Computed values

Within HSE06 hybrid DFT, kotulskite (PdTe) in P63/mmc is found to have a DOS within ~0.4 eV of EF of 0.417 states/eV per atom. A neutral Ir-site vacancy in Sc4IrNiCu2 in No. 166 (32-atom cell) was studied in r2SCAN meta-GGA, where its DOS within ~0.4 eV of EF equals 0.659 states/eV per atom. Ge substituting for In in Ni3InSnS2 in R-3m (1 in 4) was studied in SCAN+rVV10, where its DOS within ~0.4 eV of EF equals 0.463 states/eV per atom. Within TM, Mo4GaS8 in No. 216 (remark: doubtful: the cells may differ in a second way, such as a distortion that only some of them made, so their differences needn't come from the stated change) is found to have a DOS within ~0.4 eV of EF of 0.487 states/eV per atom. TaPt in Pmma was studied in DFT (PBEsol), where its DOS within ~0.4 eV of EF equals 0.552 states/eV per atom, its polycrystalline shear modulus in the Voigt-Reuss-Hill approximation equals 131.7 GPa, its Hill-averaged Young's modulus equals 340.0 GPa, its Poisson's ratio νH in the Hill approximation equals 0.291, its longitudinal sound velocity vl (polycrystalline) equals 4.770 km/s and its aggregate shear-wave velocity VS equals 2.590 km/s. A Rh-for-Si substitution in linzhiite (FeSi2) (1 in 16) was studied in revTPSS, where its DOS within ~0.4 eV of EF equals 0.374 states/eV per atom. A neutral Ti-on-Ni antisite in Ti2WNi in Fm-3m (32-atom cell) was studied in r2SCAN+rVV10, where its DOS within ~0.4 eV of EF equals 0.686 states/eV per atom. Within DFT (PBEsol), a neutral Sn-on-Zn antisite defect in BaCaZn2Sn2 in No. 164 (24-atom cell) (remark: doubtful: it relaxed to a cell whose proportions differ from the given one's by over 8%) is found to have a DOS within ~0.4 eV of EF of 0.352 states/eV per atom. MoB in No. 15 was studied in r2SCAN meta-GGA, where its DOS within ~0.4 eV of EF equals 0.408 states/eV per atom. A P-for-Sb substitution in Zr5Sb3As in No. 193 (1 in 12) was studied in DFT (PBEsol), where its DOS within ~0.4 eV of EF equals 0.543 states/eV per atom. A Ga-for-Al substitution in TiTaAl2 in No. 123 (1 in 16) was studied in DFT (PBEsol), where its DOS within ~0.4 eV of EF equals 0.610 states/eV per atom. A neutral S-on-Se antisite defect in TiMo3S6Se2 in No. 25 (24-atom cell) was studied in rVV10, where its DOS within ~0.4 eV of EF equals 0.381 states/eV per atom. Within DFT (PBEsol), a neutral Zn vacancy (site 2 of 3) in Pt2Cu3Zn3 in Pmmm (32-atom cell) is found to have a DOS within ~0.4 eV of EF of 0.272 states/eV per atom. Within MS1, a Bi-for-As substitution in Pd7ZnAs2Te2 in No. 139 (1 in 4) is found to have a DOS within ~0.4 eV of EF of 0.420 states/eV per atom. A neutral H interstitial defect in YPt2Cu in No. 123 (32-atom cell) was studied in optB88-vdW, where its DOS within ~0.4 eV of EF equals 0.204 states/eV per atom. Within vdW-DF-C09, a neutral Pd-on-Ga antisite defect in MgPdGa in No. 107 (27-atom cell) is found to have a DOS within ~0.4 eV of EF of 0.327 states/eV per atom. Within DFT (PBEsol), Ta2Re3W2 in Cm is found to have a DOS within ~0.4 eV of EF of 0.603 states/eV per atom and a Ta2W5–Ta2Re5 mixing energy (C2/m endmembers as reference) of -44.67 meV atom⁻¹. Within DFT (PBEsol), B substituting for O in Zr6NO in P-31c (1 in 4) is found to have a DOS within ~0.4 eV of EF of 0.796 states/eV per atom. Nb2CrFeRu2 in No. 12 was studied in SCAN+rVV10 (remark: doubtful), where its DOS within ~0.4 eV of EF equals 0.942 states/eV per atom, its spin polarization P close to the Fermi level equals -11.62 % and its max. atomic spin moment ms equals 2.356 μ_B. A neutral Ru-on-Hf antisite defect (site 2 of 3) in Hf5TaRu6 in No. 71 (24-atom cell) was studied in MS0, where its DOS within ~0.4 eV of EF equals 0.492 states/eV per atom. Within DFT (PBEsol), a Cr-for-vanadium substitution in A15 V3Si in No. 223 (16.7% Cr) is found to have a DOS within ~0.4 eV of EF of 1.115 states/eV per atom. Within r2SCAN+D3(BJ), a neutral As vacancy (3-fold site) in As3Se2 in R-3m (35-atom cell) is found to have a DOS within ~0.4 eV of EF of 0.349 states/eV per atom. An O-for-C substitution (next to 6 V) in Nb5V3C3N5 in No. 156 (16.7% O) was studied in DFT (PBEsol), where its DOS within ~0.4 eV of EF equals 0.467 states/eV per atom. Within DFT (PBEsol), a Pb-for-Ga substitution in Hf4FeGa in No. 124 (1 in 4) is found to have a DOS within ~0.4 eV of EF of 1.112 states/eV per atom.